{"compound": "Cl2Li5PS4", "space_group": "Amm2, No. 38", "method": "DFT-r2SCAN", "longest S–X distance (X = first-shell neighbor) [Å]": 2.051}
{"compound": "MgO2Zn", "space_group": "Cm, No. 8", "method": "rigid-ion Morse (force field)", "E − E(C2/m ordering) [meV per atom]": 1.024}
{"compound": "CoFeMnNi5", "space_group": "P4/mmm, No. 123", "system": "cell parameters taken from MnFePtNi5", "method": "DFT (LDA)", "remark": "doubtful", "net magnetic moment μ [μB/atom]": 1.3}
{"compound": "Ag9AuIn2", "space_group": "Cmmm, No. 65", "method": "optB88-vdW", "remark": "doubtful: it includes the strain energy of another functional's geometry", "heat of formation [eV/atom]": 0.0}
{"compound": "cubic BaNbO3", "method": "DFT-PBEsol", "heat of formation [eV/atom]": -3.0}
{"compound": "CdS2Zn", "space_group": "P-4m2, No. 115", "method": "HSE06@PBE", "calculated band gap [eV]": 2.3}
{"compound": "BiLiReSb", "space_group": "I4/mmm, No. 139", "method": "DFT-PBE", "density of states within about 0.2 eV of the Fermi energy [states/eV per atom]": 0.680, "spin polarisation near the Fermi level [%]": 7.65}
{"compound": "InGaTe2", "space_group": "I4/mcm", "system": "+3.6% biaxial strain in the (001) plane", "method": "CHGNet 0.3.0 (machine-learned potential)", "lowest Γ-point phonon frequency excluding acoustic modes (imaginary reported as negative) [cm⁻¹]": -27.64}
{"compound": "BN2Sb", "space_group": "Pmmn, No. 59", "system": "P = 3 GPa", "method": "rev-vdW-DF2", "density of states within about 0.2 eV of the Fermi energy [states/eV per atom]": 0.278}
{"compound": "Al2CCoTa3", "space_group": "Fd-3m, No. 227", "method": "DFT-PBE", "heat of formation [eV/atom]": -0.6}
{"compound": "NbO4V", "space_group": "Cmmm, No. 65", "system": "+2% biaxial strain parallel to (010)", "method": "vdW-DF-cx", "density of states within about 0.2 eV of the Fermi energy [states/eV per atom]": 0.592, "spin polarisation near the Fermi level [%]": 84.38, "largest atomic spin magnetic moment [Bohr magnetons]": 1.539}
{"compound": "Bi2Cu4Na", "space_group": "R-3m, No. 166", "method": "DFT-PBE", "V/N [Å³ per atom]": 21}
{"compound": "Nb2W2S7Se", "space_group": "Pm", "system": "-2.4% uniaxial strain along [100]", "method": "GFN1-xTB (tight binding)", "remark": "doubtful: this method may have relaxed the cell to another structure than the given one", "V/N [Å³ per atom]": 16}
{"compound": "Ag6InSn", "space_group": "P4/mmm, No. 123", "system": "under uniaxial strain of +2% in the [001] direction", "method": "DFT (LDA)", "density of states within about 0.2 eV of the Fermi energy [states/eV per atom]": 0.305}
{"compound": "AsNb3P2", "space_group": "Cm, No. 8", "system": "25% unlike-species pairs, Cm ordering", "method": "DFT-PBEsol", "density of states within about 0.4 eV of the Fermi energy [states/eV per atom]": 0.286}
{"compound": "BiS2Ta", "space_group": "R-3m, No. 166", "method": "DFT-PBE", "density of states within about 0.2 eV of the Fermi energy [states/eV per atom]": 0.647, "Fermi-surface average of v_F [10⁵ m/s]": 4.267}